Relaxed structures from a DFT study of interstitial O near the interface of amorphous SiO2 on amorphous InGaZnO4 (model 2)

They can include metastable forms and reference structures, such as a clean host or a free molecule. Learned potentials proposed many of the starting structures, and made any amorphous part.

A periodic cell (Ga20In20O151Si35Zn20, charge -2), relaxed in r2SCAN:
246
Lattice="11 0 0 0 11 0 0 0 26.7144" pbc="T T T"
Zn 9.05 1.571 0.085
O 3.604 9.163 0.141
In 10.951 9.426 0.064
O 6.83 1.403 0.511
Zn 10.943 3.658 0.646
O 6.773 6.617 0.661
O 6.779 9.277 0.908
Zn 5.859 10.924 0.935
O 9.668 10.921 0.888
O 6.923 3.917 1.097
Ga 2.608 10.639 1.144
Zn 2.716 7.741 1.257
O 9.921 8.221 1.383
O 3.781 6.241 1.624
Zn 10.891 6.608 1.622
Zn 2.656 2.682 1.735
In 5.505 5.266 1.776
O 1.481 9.32 1.788
O 4.251 0.057 1.88
O 9.753 2.678 1.927
O 9.265 5.481 1.979
O 1.728 1.055 2.117
O 1.261 4.131 2.054
In 8.472 9.41 2.259
Zn 10.538 0.893 2.411
O 4.002 3.651 2.703
In 8.012 3.433 2.852
O 1.329 6.905 2.91
In 2.753 5.388 3.256
O 7.661 7.876 3.424
Ga 4.559 10.232 3.54
O 8.954 10.993 3.531
O 6.658 2.113 3.625
O 6.814 5.195 3.574
Ga 8.57 6.302 3.579
Ga 1.494 8.611 3.614
In 0.085 3.638 3.709
O 3.405 8.81 3.739
O 6.366 10.267 3.76
Zn 4.823 2.443 4.013
Zn 1.921 0.791 4.163
O 0.24 1.682 4.277
O 3.837 0.698 4.477
Ga 7.361 0.68 4.523
O 9.259 4.097 4.473
O 4.269 6.215 4.517
O 0.863 10.054 4.607
O 9.899 6.854 4.707
Zn 6.896 8.665 5.015
Zn 10.113 0.195 5.14
O 1.586 4.612 5.052
Ga 5.76 5.259 5.185
Ga 3.661 7.752 5.426
O 4.603 3.664 5.598
O 1.713 7.808 5.562
O 8.644 1.37 5.738
O 4.974 9.098 5.892
Ga 2.813 3.663 6.148
O 6.593 6.813 6.121
O 8.195 9.654 6.134
In 0.188 6.352 6.156
O 6.138 1 6.303
O 7.044 4.306 6.344
O 2.463 1.84 6.429
In 9.036 3.299 6.438
In 4.239 0.153 6.516
Ga 1.061 9.488 6.452
O 10.989 0.002 6.937
O 3.889 6.881 7.116
Zn 6.085 2.802 7.167
Zn 7.807 0.444 7.332
O 9.509 5.316 7.305
Ga 7.689 5.852 7.284
O 2.644 9.933 7.28
Ga 0.905 1.501 7.425
Zn 5.545 7.879 7.426
O 10.892 3.031 7.461
O 10.827 8.373 7.494
Ga 9.006 8.886 7.541
O 2.823 4.178 7.907
O 8.002 2.34 8.152
O 1.039 6.127 8.206
Ga 2.948 6.007 8.37
O 8.157 7.469 8.369
O 4.386 0.622 8.619
Zn 10.956 4.537 8.678
Zn 3.309 2.514 8.839
O 8.354 10.166 8.808
O 5.379 3.092 8.965
O 7.137 5.295 9.05
O 1.639 1.436 9.129
O 5.396 8.758 9.066
Ga 0.616 7.834 9.228
In 3.515 9.713 9.163
O 2.524 7.776 9.616
Ga 8.574 2.728 9.817
O 4.116 5.761 9.844
Ga 8.681 6.184 9.773
Ga 5.616 4.668 9.892
Zn 9.819 10.596 10.013
O 0.45 9.57 10.084
O 9.912 1.524 10.237
O 9.442 4.398 10.207
In 7.055 8.965 10.238
O 10.304 7.052 10.251
In 5.294 1.362 10.375
Ga 0.657 1.993 10.54
O 3.693 2.642 10.838
O 1.017 3.803 10.882
O 7.324 2.158 11.108
Ga 3.654 7.088 11.148
O 3.461 10.566 11.073
O 7.859 7.131 11.169
O 6.082 10.628 11.308
O 8.72 9.739 11.532
Ga 2.732 3.9 11.652
O 5.889 4.736 11.741
In 1.552 10.095 11.757
Zn 10.537 4.675 11.917
O 5.264 7.844 11.896
O 0.889 1.083 12.116
In 9.644 7.938 12.223
O 2.951 5.668 12.258
O 2.685 8.254 12.339
In 7.642 0.402 12.414
Zn 6.895 3.385 12.666
In 6.667 6.413 12.745
In 4.409 9.65 12.731
O 10.739 6.288 12.881
Zn 1.44 7.006 13.163
O 0.276 9.05 13.32
O 2.623 3.372 13.432
O 6.206 1.822 13.515
O 10.342 3.433 13.629
O 8.067 4.704 13.556
O 8.142 7.559 13.831
O 2.421 10.493 13.83
O 8.964 0.682 13.878
In 0.969 2.077 13.896
O 5.594 10.448 14.208
In 3.475 5.04 14.255
O 5.287 6.169 14.429
Si 1.127 9.825 14.498
Si 9.171 4.064 14.585
Si 5.625 0.963 14.766
O 0.158 0.029 15.041
O 2.155 6.441 15.07
O 4.169 1.51 15.242
Si 9.518 10.94 15.163
Si 8.149 8.07 15.36
O 8.96 9.452 15.371
O 8.309 2.997 15.462
O 4.013 8.179 15.635
Si 5.293 7.19 15.72
O 1.647 2.437 15.753
O 9.86 4.981 15.763
O 6.585 8.117 15.816
O 1.433 8.863 15.762
Si 2.504 7.698 16.041
O 6.598 1.117 16.074
Si 3.173 2.371 16.155
O 3.877 3.946 16.179
O 9.185 0.741 16.52
Si 7.991 1.819 16.512
O 8.83 7.182 16.51
O 5.096 6.182 16.98
Si 9.406 5.801 17.085
Si 4.677 4.693 17.436
O 2.525 7.379 17.612
O 3.193 1.869 17.683
O 5.968 3.849 17.816
O 8.281 5.02 17.95
O 7.998 2.373 18.03
O 10.576 6.17 18.143
O 0.759 0.727 18.406
Si 7.423 3.786 18.534
O 3.702 4.724 18.695
Si 2.048 1.684 18.804
Si 2.615 7.8 19.171
O 1.451 3.114 19.259
O 9.835 9.745 19.259
O 3.01 9.351 19.364
Si 10.864 10.989 19.557
Si 10.871 6.488 19.714
O 1.197 7.399 19.812
O 2.896 0.949 19.984
O 3.735 6.963 19.968
O 7.344 3.811 20.133
Si 3.821 5.37 20.186
O 10.006 1.091 20.396
O 9.734 7.395 20.441
O 0.08 5.052 20.459
Si 2.564 10.447 20.487
Si 1.249 3.934 20.643
Si 9.317 8.953 20.632
O 0.97 10.347 20.56
O 5.216 5.082 20.871
O 2.602 4.744 21.023
O 7.733 9.019 20.989
Si 6.555 4.392 21.435
Si 9.475 0.547 21.845
O 1.002 2.805 21.76
O 7.853 0.513 21.916
O 9.876 9.929 21.857
O 3.162 10.166 21.933
O 7.438 5.529 22.129
O 5.682 9.917 22.232
Si 7.275 10.002 22.237
O 6.136 3.203 22.426
O 4.576 1.157 22.945
Si 4.377 10.567 22.914
O 10.139 1.459 22.994
Si 0.529 2.285 23.211
O 9.629 5.009 23.421
O 8.857 7.419 23.37
Si 8.267 5.901 23.477
Si 5.259 2.478 23.577
O 7.812 9.693 23.731
O 4.006 3.436 24.041
O 1.522 1.315 24.054
O 0.536 3.572 24.16
O 0.935 6.123 24.268
Si 8.867 8.656 24.432
O 4.076 9.963 24.37
Si 10.819 4.966 24.487
O 7.443 5.616 24.799
O 3.125 7.504 24.824
O 10.287 9.26 24.835
O 6.117 2.111 24.867
Si 2.037 6.454 25.416
Si 4.072 8.701 25.39
O 5.586 8.151 25.499
Si 3.646 3.679 25.599
Si 1.438 1.423 25.691
O 2.794 5.034 25.782
O 8.193 8.105 25.804
O 8.181 3.115 25.941
O 10.353 5.022 26.057
O 2.705 2.426 26.224
O 0.085 2.046 26.273
O 1.654 10.922 26.258
Si 6.584 2.775 26.373
O 5.016 3.642 26.476
Si 6.78 8.023 26.582
In 8.286 5.223 26.666
O 1.293 7.1 26.703

A periodic cell (Ga20In20O151Si35Zn20, charge -2), relaxed in r2SCAN:
246
Lattice="11 0 0 0 11 0 0 0 26.7144" pbc="T T T"
In 10.877 9.45 0.012
O 1.471 6.905 0.144
O 3.617 9.238 0.082
Zn 8.927 1.566 0.19
O 6.803 1.209 0.253
O 6.813 6.823 0.413
Zn 10.763 3.714 0.687
O 6.822 9.339 0.904
O 9.622 10.883 0.92
Zn 5.772 10.896 1.02
Ga 2.548 10.614 1.148
Zn 2.881 7.749 1.29
O 9.925 8.153 1.31
O 7.002 4.467 1.416
O 4.099 6.365 1.734
Zn 0.011 6.616 1.668
Zn 2.44 2.632 1.798
O 9.519 2.649 1.839
O 1.515 9.216 1.768
O 4.182 0.053 1.929
O 1.193 4.159 1.955
O 1.62 0.953 2.13
In 6.065 6.216 2.279
In 8.504 9.34 2.264
Zn 10.514 0.953 2.403
O 9.736 5.448 2.588
O 3.651 3.447 2.982
In 7.94 3.505 2.963
O 1.419 6.868 3.034
In 2.906 5.377 3.186
O 7.578 7.668 3.328
O 6.632 2.043 3.596
Ga 1.564 8.627 3.625
Ga 4.544 10.24 3.587
O 8.958 10.912 3.562
In 0.029 3.888 3.7
O 3.461 8.769 3.738
O 6.365 10.195 3.769
O 6.943 5.226 3.952
Ga 8.708 6.209 3.966
Zn 4.827 2.439 4.096
Zn 1.9 0.916 4.236
O 0.199 1.84 4.175
Ga 7.371 0.632 4.535
O 3.832 0.668 4.537
O 4.387 6.231 4.512
O 0.915 10.085 4.604
O 9.229 4.088 4.676
Zn 6.878 8.59 5.027
Zn 10.179 0.304 5.098
O 1.514 4.717 5.16
O 9.661 7.06 5.247
Ga 5.728 5.226 5.421
Ga 3.67 7.716 5.448
O 1.742 7.832 5.61
O 4.577 3.664 5.7
O 8.643 1.347 5.75
O 4.964 9.056 5.93
O 8.121 9.598 6.147
Ga 2.751 3.669 6.155
O 6.606 6.811 6.243
O 6.148 0.973 6.317
O 2.36 1.846 6.34
In 0.26 6.336 6.263
In 4.265 0.105 6.544
O 7.019 4.278 6.536
Ga 1.07 9.501 6.458
In 9.038 3.254 6.576
O 10.983 0.01 6.906
O 3.922 6.766 7.101
Zn 7.828 0.373 7.328
Zn 6.102 2.723 7.282
O 2.641 9.956 7.314
Ga 7.727 5.841 7.386
Ga 0.907 1.481 7.462
O 9.527 5.268 7.491
Zn 5.521 7.859 7.49
Ga 9.034 8.807 7.482
O 10.871 2.978 7.612
O 10.877 8.388 7.55
O 2.788 4.121 7.943
O 7.997 2.255 8.221
O 1.078 6.115 8.283
Ga 2.973 5.95 8.394
O 8.189 7.466 8.445
O 4.395 0.633 8.633
Zn 0.018 4.506 8.796
O 8.415 10.119 8.778
Zn 3.329 2.494 8.879
O 5.389 3.062 9.061
O 5.393 8.772 9.103
O 1.664 1.381 9.151
O 7.149 5.299 9.152
In 3.506 9.735 9.198
Ga 0.652 7.841 9.271
O 2.572 7.785 9.622
Ga 8.736 6.152 9.825
Ga 8.582 2.699 9.87
O 4.134 5.734 9.86
Ga 5.636 4.646 9.961
Zn 9.863 10.562 9.983
O 0.517 9.583 10.099
In 7.122 8.935 10.197
O 9.915 1.486 10.287
O 9.428 4.362 10.303
O 10.352 7.043 10.3
In 5.264 1.319 10.453
Ga 0.663 1.974 10.54
O 3.656 2.604 10.879
O 1.003 3.801 10.851
Ga 3.667 7.086 11.142
O 3.504 10.6 11.107
O 7.324 2.144 11.151
O 7.888 7.116 11.205
O 6.124 10.581 11.322
O 8.765 9.723 11.516
Ga 2.71 3.898 11.649
O 5.846 4.709 11.82
In 1.582 10.114 11.79
O 5.268 7.802 11.911
Zn 10.528 4.646 11.972
O 0.906 1.092 12.129
O 2.926 5.674 12.232
In 9.652 7.927 12.257
O 2.698 8.267 12.335
In 7.696 0.386 12.386
Zn 6.882 3.356 12.713
In 4.45 9.615 12.726
In 6.68 6.396 12.764
O 10.732 6.268 12.922
Zn 1.437 7.005 13.125
O 0.276 9.048 13.326
O 2.595 3.392 13.435
O 6.196 1.766 13.511
O 10.331 3.395 13.646
O 8.059 4.68 13.586
O 8.941 0.635 13.916
In 0.978 2.059 13.915
O 8.13 7.559 13.854
O 2.405 10.501 13.856
In 3.495 5.055 14.215
O 5.525 10.416 14.259
O 5.292 6.182 14.454
Si 1.116 9.819 14.514
Si 9.165 4.03 14.603
Si 5.603 0.938 14.775
O 2.144 6.438 15.002
O 0.15 0.02 15.065
Si 9.515 10.905 15.195
O 4.175 1.559 15.258
Si 8.129 8.057 15.384
O 8.993 9.406 15.421
O 8.308 2.96 15.48
O 3.983 8.179 15.644
Si 5.279 7.215 15.736
O 1.636 2.438 15.769
O 9.859 4.951 15.772
O 6.563 8.155 15.826
O 1.407 8.845 15.771
Si 2.474 7.667 16.002
O 6.591 1.069 16.073
Si 3.166 2.416 16.157
O 3.828 4.007 16.171
O 9.177 0.705 16.55
Si 7.975 1.773 16.516
O 8.755 7.124 16.528
O 5.088 6.222 17.009
Si 9.394 5.769 17.088
Si 4.682 4.715 17.411
O 5.993 3.845 17.64
O 2.459 7.254 17.552
O 3.199 1.961 17.7
O 7.962 2.321 18.036
O 8.317 4.964 17.987
O 10.573 6.178 18.118
O 0.747 0.807 18.328
Si 7.382 3.749 18.473
O 3.798 4.695 18.738
Si 2.033 1.738 18.79
Si 2.569 7.793 19.067
O 2.938 9.362 19.134
O 9.761 9.836 19.148
O 1.438 3.146 19.313
Si 10.831 0.047 19.447
Si 10.843 6.532 19.682
O 1.173 7.435 19.776
O 2.86 0.931 19.938
O 3.708 7.014 19.893
O 7.161 3.772 20.053
Si 3.818 5.437 20.185
O 10.029 1.177 20.308
Si 2.517 10.399 20.321
O 9.699 7.475 20.354
O 0.922 10.325 20.413
O 0.05 5.114 20.464
Si 9.268 9.031 20.521
Si 1.226 4.004 20.673
O 7.685 9.096 20.894
O 2.585 4.824 21.013
O 5.189 5.249 20.953
Si 6.497 4.421 21.378
O 7.8 0.608 21.724
Si 9.428 0.631 21.725
O 3.152 9.963 21.714
O 9.837 10.016 21.737
O 0.973 2.932 21.843
O 7.541 5.475 21.974
Si 7.255 10.104 22.134
O 5.674 9.948 22.246
O 6.002 3.22 22.331
O 4.315 1.118 22.61
Si 4.255 10.507 22.753
O 10.044 1.525 22.913
Si 0.417 2.34 23.237
O 8.777 7.564 23.201
Si 5.075 2.348 23.318
Si 8.253 6.026 23.327
O 9.65 5.21 23.43
O 7.91 9.896 23.6
O 3.916 3.275 23.992
O 1.383 1.344 24.079
O 3.864 9.965 24.216
O 0.315 3.561 24.26
Si 8.924 8.8 24.264
O 6.005 1.71 24.476
O 0.982 6.028 24.458
Si 10.726 5.013 24.591
O 7.301 5.756 24.563
O 10.383 9.283 24.708
O 3.195 7.444 24.895
O 5.63 8.46 25.349
Si 4.043 8.774 25.316
Si 2.168 6.342 25.523
Si 3.677 3.517 25.579
Si 1.328 1.42 25.721
O 8.237 8.35 25.654
O 7.904 3.06 25.784
O 3.004 4.954 25.808
Si 6.447 2.364 25.91
O 10.072 5.049 26.097
O 2.648 2.367 26.228
O 5.127 3.299 26.295
O 1.556 10.906 26.264
O 10.996 2.047 26.352
In 7.893 5.111 26.408
Si 6.832 8.248 26.409

A periodic cell (Ga20In20O151Si35Zn20), relaxed in r2SCAN:
246
Lattice="11 0 0 0 11 0 0 0 26.7144" pbc="T T T"
O 6.993 1.442 0.064
In 8.477 6.173 0.141
In 0.06 9.032 0.051
Zn 8.99 1.03 0.225
O 3.49 9.101 0.155
Zn 10.588 3.523 0.617
O 7.077 3.746 0.688
O 6.626 5.134 0.709
O 6.785 7.451 0.894
O 6.996 9.929 0.862
O 9.818 10.476 1.038
Ga 2.572 10.55 1.127
O 9.746 7.704 1.215
Zn 2.715 7.597 1.27
Zn 6.084 0.512 1.527
Zn 2.301 2.581 1.696
O 3.949 6.221 1.676
O 9.477 2.321 1.771
O 1.458 9.184 1.837
O 4.26 0.024 1.854
O 0.949 4.067 2.012
O 9.088 5.262 2.104
O 1.64 0.862 2.173
Zn 10.753 6.418 2.294
In 8.477 9.143 2.261
Zn 10.579 0.691 2.44
In 5.826 6.393 2.416
In 7.951 3.34 2.726
O 3.525 3.302 2.942
O 1.491 6.803 2.927
O 6.554 1.785 3.214
In 2.871 5.239 3.192
O 7.523 7.533 3.487
Ga 4.526 10.161 3.481
Ga 1.591 8.545 3.649
O 8.906 10.732 3.557
O 6.8 4.94 3.702
O 3.489 8.681 3.73
In 0.122 3.582 3.849
Ga 8.542 5.932 3.849
O 6.334 10.079 3.764
Zn 4.766 2.309 4
O 0.146 1.594 4.237
Zn 1.912 0.786 4.268
O 9.189 4.004 4.441
O 4.472 6.187 4.396
O 10.129 6.657 4.429
Ga 7.337 0.533 4.471
O 3.852 0.552 4.515
O 0.894 9.974 4.631
Zn 10.08 0.064 5.139
O 1.583 4.61 5.09
Zn 6.878 8.559 5.106
Ga 5.736 5.09 5.338
Ga 3.72 7.639 5.429
O 8.611 1.316 5.625
O 4.59 3.557 5.583
O 1.787 7.736 5.563
O 5.015 8.947 5.968
Ga 2.79 3.567 6.134
In 0.256 6.298 6.147
O 6.638 6.676 6.149
O 8.258 9.526 6.116
O 6.176 0.905 6.207
O 2.337 1.764 6.266
In 9.035 3.198 6.446
O 7.044 4.17 6.43
Ga 1.078 9.442 6.471
In 4.311 10.996 6.517
O 10.963 10.937 6.932
O 3.972 6.606 7.017
O 9.552 5.266 7.142
Zn 7.863 0.341 7.291
Zn 6.138 2.632 7.262
Ga 7.732 5.746 7.34
O 2.667 9.867 7.283
Ga 0.886 1.439 7.419
O 10.887 2.98 7.438
Zn 5.545 7.7 7.5
O 10.857 8.283 7.453
Ga 9.033 8.797 7.582
O 2.82 4.067 7.893
O 8.036 2.21 8.141
O 1.07 6.055 8.198
Ga 2.97 5.905 8.36
O 8.196 7.359 8.364
O 4.43 0.588 8.577
Zn 10.996 4.47 8.689
O 8.366 10.085 8.795
Zn 3.339 2.457 8.862
O 5.407 3.027 9.002
O 1.664 1.392 9.094
O 7.19 5.199 9.085
O 5.406 8.707 9.056
Ga 0.658 7.786 9.233
In 3.53 9.691 9.181
O 2.571 7.722 9.548
Ga 8.593 2.666 9.818
O 4.162 5.724 9.811
Ga 8.709 6.143 9.824
Ga 5.645 4.609 9.925
O 0.493 9.544 10.04
Zn 9.825 10.547 10.022
O 9.958 1.479 10.175
O 9.487 4.35 10.161
O 10.327 7.033 10.242
In 7.024 8.925 10.303
In 5.273 1.316 10.429
Ga 0.69 1.973 10.518
O 3.685 2.618 10.84
O 1.041 3.795 10.828
O 7.348 2.134 11.108
Ga 3.696 7.069 11.121
O 3.493 10.583 11.061
O 7.88 7.104 11.181
O 6.092 10.603 11.32
O 8.724 9.723 11.531
Ga 2.743 3.901 11.649
In 1.565 10.107 11.736
O 5.899 4.721 11.758
Zn 10.581 4.659 11.917
O 5.3 7.851 11.864
O 0.914 1.095 12.104
O 2.978 5.675 12.226
In 9.661 7.934 12.246
O 2.706 8.258 12.274
In 7.631 0.382 12.449
Zn 6.934 3.379 12.676
In 6.691 6.4 12.771
In 4.396 9.633 12.764
O 10.778 6.288 12.855
Zn 1.467 7.032 13.156
O 0.297 9.066 13.29
O 2.615 3.404 13.423
O 6.189 1.832 13.492
O 8.09 4.731 13.53
O 10.353 3.464 13.622
O 8.167 7.58 13.83
O 2.441 10.486 13.797
O 8.987 0.74 13.857
In 0.967 2.099 13.893
In 3.48 5.074 14.249
O 5.601 10.476 14.199
O 5.29 6.217 14.408
Si 1.132 9.854 14.476
Si 9.185 4.105 14.584
Si 5.62 0.992 14.767
O 0.172 0.073 15.001
O 2.172 6.493 15.059
Si 9.528 10.998 15.152
O 4.169 1.547 15.251
O 8.968 9.509 15.335
Si 8.166 8.12 15.353
O 8.307 3.045 15.45
O 4.022 8.237 15.582
O 1.654 2.489 15.736
Si 5.303 7.248 15.695
O 1.425 8.904 15.743
O 9.859 5.036 15.753
O 6.597 8.172 15.784
Si 2.52 7.76 16.026
O 6.61 1.155 16.057
Si 3.179 2.44 16.144
O 3.894 4.013 16.156
O 9.199 0.804 16.506
Si 7.991 1.873 16.511
O 8.851 7.248 16.509
O 5.111 6.247 16.955
Si 9.4 5.853 17.082
Si 4.664 4.772 17.433
O 2.559 7.503 17.605
O 3.187 2.017 17.689
O 5.926 3.912 17.869
O 8.249 5.077 17.914
O 7.971 2.437 18.026
O 10.557 6.202 18.16
O 0.762 0.856 18.39
Si 7.405 3.854 18.536
O 3.658 4.876 18.665
Si 2.029 1.837 18.796
Si 2.576 7.962 19.157
O 9.854 9.85 19.227
O 1.413 3.247 19.289
O 2.988 9.508 19.367
Si 10.862 0.114 19.535
Si 10.858 6.609 19.709
O 1.125 7.604 19.744
O 2.895 1.128 19.972
O 3.642 7.107 20
O 7.367 3.92 20.147
Si 3.819 5.52 20.154
O 9.953 1.217 20.323
O 9.691 7.499 20.42
O 0.152 5.224 20.518
Si 2.565 10.63 20.473
Si 9.289 9.065 20.582
O 0.968 10.535 20.582
Si 1.28 4.063 20.684
O 5.292 5.354 20.728
O 2.686 4.8 21.045
O 7.7 9.122 20.958
Si 6.489 4.509 21.385
O 7.76 0.625 21.822
Si 9.387 0.679 21.754
O 0.996 2.955 21.826
O 9.829 10.07 21.798
O 3.224 10.448 21.903
O 5.782 3.306 22.203
Si 7.258 10.102 22.21
O 7.346 5.47 22.33
O 5.678 9.914 22.376
O 10.004 1.612 22.914
Si 4.374 10.627 22.999
Si 0.431 2.336 23.202
O 4.807 1.145 23.333
O 8.757 7.516 23.347
O 9.674 5.126 23.418
Si 5.22 2.676 23.558
Si 8.285 5.967 23.556
O 7.931 9.896 23.682
O 1.324 1.249 24.033
O 3.865 3.388 24.152
O 0.433 3.528 24.279
O 0.999 6.046 24.31
O 3.781 9.953 24.331
Si 8.906 8.781 24.354
Si 10.795 4.975 24.55
O 6.386 2.881 24.692
O 10.379 9.179 24.812
O 3.321 7.368 24.865
O 7.655 5.753 24.996
Si 2.119 6.416 25.419
Si 4.007 8.758 25.388
O 5.619 8.634 25.476
Si 1.141 1.277 25.661
Si 3.391 3.524 25.692
O 8.17 8.406 25.778
O 2.773 4.985 25.942
O 10.234 4.998 26.093
O 10.708 1.813 26.192
O 2.287 2.405 26.248
Si 6.257 2.799 26.297
O 1.526 10.841 26.286
O 4.682 3.087 26.623
O 1.352 7.192 26.611
Si 6.777 8.676 26.571

A periodic cell (Ga20In20O151Si35Zn20, charge +1, net moment 1 μB), relaxed in r2SCAN:
246
Lattice="11 0 0 0 11 0 0 0 26.7144" pbc="T T T"
O 6.998 1.472 0.079
In 8.486 6.183 0.126
In 0.08 9.03 0.069
Zn 8.989 1.063 0.222
O 3.493 9.104 0.169
Zn 10.592 3.531 0.616
O 7.076 3.773 0.683
O 6.632 5.161 0.707
O 7.011 9.956 0.842
O 6.806 7.489 0.94
Ga 2.577 10.543 1.139
O 9.816 10.503 1.08
O 9.751 7.725 1.224
Zn 2.719 7.589 1.267
Zn 6.07 0.524 1.504
Zn 2.288 2.572 1.68
O 3.948 6.206 1.668
O 9.488 2.319 1.787
O 1.455 9.189 1.85
O 4.259 0.031 1.879
O 0.952 4.056 2.016
O 9.095 5.272 2.101
O 1.629 0.855 2.205
Zn 10.752 6.427 2.305
In 8.429 9.102 2.262
In 5.822 6.383 2.414
Zn 10.565 0.67 2.489
In 7.951 3.35 2.711
O 3.506 3.28 2.939
O 1.5 6.805 2.915
O 6.555 1.796 3.222
In 2.863 5.227 3.18
O 7.532 7.527 3.507
Ga 4.556 10.153 3.497
O 8.991 10.723 3.527
O 6.808 4.938 3.695
Ga 1.602 8.536 3.656
O 3.506 8.681 3.73
In 0.123 3.558 3.846
O 6.386 10.092 3.759
Ga 8.551 5.923 3.855
Zn 4.75 2.303 3.995
O 0.111 1.549 4.212
Zn 1.914 0.781 4.328
O 9.193 3.988 4.435
O 4.476 6.172 4.383
O 10.143 6.646 4.423
O 3.875 0.534 4.542
Ga 7.295 0.579 4.507
O 0.886 9.961 4.644
O 1.579 4.606 5.071
Zn 6.913 8.545 5.124
Zn 10.032 10.933 5.202
Ga 5.74 5.081 5.33
Ga 3.74 7.625 5.42
O 8.635 1.283 5.62
O 4.592 3.546 5.577
O 1.805 7.726 5.554
O 5.053 8.936 5.949
O 8.383 9.513 6.037
Ga 2.788 3.571 6.119
O 6.643 6.67 6.138
O 6.209 0.898 6.213
O 2.279 1.778 6.197
In 0.262 6.285 6.152
In 9.045 3.204 6.444
O 7.049 4.163 6.413
Ga 1.108 9.419 6.479
In 4.358 10.956 6.535
O 10.98 10.93 6.928
O 3.984 6.598 7.007
O 9.553 5.267 7.121
Zn 7.884 0.373 7.335
Zn 6.137 2.651 7.274
Ga 7.742 5.746 7.326
O 2.693 9.857 7.276
Ga 0.881 1.451 7.415
O 10.89 2.991 7.435
O 10.881 8.277 7.449
Zn 5.552 7.678 7.509
Ga 9.059 8.792 7.575
O 2.828 4.059 7.876
O 8.039 2.232 8.132
O 1.079 6.044 8.194
O 8.197 7.365 8.338
Ga 2.977 5.903 8.355
O 4.437 0.599 8.569
Zn 0.032 4.454 8.733
O 8.376 10.088 8.755
Zn 3.35 2.463 8.862
O 5.41 3.032 9.008
O 5.416 8.742 9.023
O 1.678 1.393 9.072
O 7.19 5.208 9.065
Ga 0.668 7.785 9.24
In 3.529 9.698 9.195
O 2.577 7.723 9.538
Ga 8.597 2.665 9.825
O 4.172 5.732 9.797
Ga 8.709 6.144 9.814
Ga 5.654 4.618 9.925
O 0.496 9.549 10.03
Zn 9.815 10.539 10.029
O 9.971 1.474 10.126
O 9.481 4.35 10.158
O 10.321 7.039 10.223
In 6.995 8.91 10.328
In 5.268 1.324 10.448
Ga 0.698 1.964 10.504
O 3.672 2.621 10.832
O 1.034 3.798 10.787
O 7.352 2.125 11.105
Ga 3.698 7.066 11.123
O 3.487 10.593 11.063
O 7.876 7.095 11.172
O 6.081 10.604 11.314
O 8.707 9.718 11.513
Ga 2.729 3.906 11.642
O 5.91 4.719 11.749
In 1.558 10.108 11.737
O 5.308 7.862 11.842
Zn 10.572 4.648 11.922
O 0.907 1.098 12.093
O 2.981 5.673 12.219
In 9.656 7.932 12.243
O 2.708 8.258 12.268
In 7.603 0.367 12.472
Zn 6.946 3.378 12.677
O 10.784 6.29 12.832
In 6.693 6.395 12.775
In 4.38 9.631 12.779
Zn 1.468 7.033 13.165
O 0.293 9.065 13.281
O 2.589 3.407 13.409
O 6.17 1.842 13.482
O 8.096 4.737 13.519
O 10.351 3.467 13.616
O 8.991 0.744 13.839
O 8.165 7.585 13.818
O 2.435 10.484 13.791
In 0.956 2.092 13.896
O 5.617 10.486 14.18
In 3.467 5.062 14.255
O 5.276 6.217 14.392
Si 1.125 9.852 14.474
Si 9.185 4.11 14.583
Si 5.613 1.002 14.765
O 0.166 0.075 14.99
Si 9.521 0.004 15.144
O 2.168 6.494 15.056
O 4.157 1.537 15.248
Si 8.162 8.123 15.346
O 8.953 9.517 15.318
O 8.301 3.049 15.438
O 4.017 8.24 15.567
O 1.649 2.487 15.732
Si 5.295 7.244 15.685
O 1.418 8.901 15.736
O 9.859 5.04 15.75
O 6.592 8.163 15.77
O 6.606 1.166 16.049
Si 2.517 7.762 16.026
Si 3.171 2.43 16.15
O 3.887 4.003 16.155
O 9.194 0.811 16.495
Si 7.987 1.883 16.508
O 8.859 7.256 16.496
O 5.097 6.242 16.94
Si 9.397 5.859 17.079
Si 4.656 4.769 17.432
O 2.56 7.513 17.603
O 3.178 2.006 17.693
O 5.919 3.913 17.869
O 8.235 5.089 17.899
O 7.972 2.448 18.02
O 10.547 6.202 18.164
O 0.753 0.852 18.401
Si 7.401 3.864 18.532
O 3.651 4.878 18.664
Si 2.023 1.832 18.805
Si 2.57 7.966 19.159
O 9.845 9.85 19.244
O 1.409 3.244 19.294
O 2.982 9.511 19.379
Si 10.855 0.112 19.548
Si 10.853 6.609 19.712
O 1.117 7.607 19.739
O 2.888 1.127 19.984
O 3.633 7.109 20.001
O 7.37 3.935 20.144
Si 3.815 5.522 20.153
O 9.946 1.214 20.34
O 9.687 7.495 20.433
O 0.152 5.226 20.523
Si 2.557 10.63 20.485
Si 9.285 9.06 20.595
O 0.96 10.535 20.598
Si 1.279 4.064 20.686
O 5.29 5.362 20.726
O 2.687 4.798 21.049
O 7.695 9.115 20.975
Si 6.492 4.526 21.379
O 7.758 0.623 21.847
Si 9.384 0.675 21.77
O 0.995 2.959 21.836
O 9.82 10.063 21.82
O 3.209 10.45 21.922
O 5.79 3.323 22.208
Si 7.248 10.099 22.218
O 7.348 5.494 22.324
O 5.668 9.917 22.383
O 10.007 1.606 22.932
Si 4.368 10.637 23.004
Si 0.433 2.334 23.206
O 4.804 1.156 23.333
O 9.666 5.1 23.421
O 8.809 7.51 23.373
Si 5.218 2.687 23.552
Si 8.293 5.967 23.552
O 7.906 9.878 23.699
O 1.327 1.247 24.044
O 3.863 3.394 24.157
O 0.441 3.522 24.294
O 0.983 6.053 24.313
Si 8.904 8.788 24.364
O 3.792 9.971 24.353
Si 10.792 4.967 24.548
O 6.383 2.89 24.693
O 3.307 7.379 24.871
O 10.357 9.239 24.857
O 7.652 5.758 24.992
Si 2.108 6.42 25.416
Si 4.002 8.763 25.393
O 5.613 8.612 25.493
Si 1.141 1.278 25.667
Si 3.388 3.532 25.692
O 8.17 8.388 25.789
O 2.759 4.989 25.945
O 10.232 5 26.096
O 10.708 1.813 26.207
O 2.289 2.404 26.263
Si 6.253 2.822 26.294
O 1.518 10.845 26.314
O 4.679 3.105 26.631
O 1.346 7.197 26.615
Si 6.778 8.681 26.573
